* 4H-SiC (space group P63mc), Mo on Si's site, 4H polytype, quasi-cubic (k) Si site, charge +1, 1 unpaired electron, no free-carrier scattering, 1e20 defects/cm³: HSE06 (partly with r2SCAN force constants) + T-matrix and Boltzmann transport (remark: the same calculation in r2SCAN missed its lab check on dopants that give free carriers; the defect's scattering is probably a little low; leaves out scattering by the defect's spin or reorientation; rough, as its electronic state depends on the k-points; the force constants are rough) lattice thermal conductivity perpendicular to the c axis at 300 K 172 W/m·K, lattice contribution to the thermal conductivity in the c direction at 300 K 150 W/m·K